Calculated properties

| Formula | Symmetry | Case | Method | ΔE_sub [eV] |
|---|---|---|---|---|
| Al9CuAgTi | P4mm | cadmium dopant on an aluminum site (CdAl) (next to 8 Al, 2 Cu and 2 Ti), 1 out of 36 | PET-OMAD-S (machine-learned potential) | 0.37 |
| ilmenite lithium metaniobate | - | rhenium dopant on a niobium site (ReNb), 1 out of 8 | GGA-PBEsol | 5.30 |